DFT results

Calculations on La2MgN (R3m) with r²SCAN+rVV10 yield an average Bader charge of La of 1.16 e, an average Bader charge of Mg of -0.52 e and an average Bader charge of N of -1.80 e.